Simulation summary

At the DFT-PBE level, the (10-10) surface plane of hexagonal CrBe2 in P6_3/mmc (3.6 Å film) (remark: doubtful) shows a work function of 4.56 eV.
At the DFT-PBEsol level, CoNiBr4 in C2/m (remark: doubtful: so small a gap may close between the k-points) shows a calculated band gap of 0.02 eV.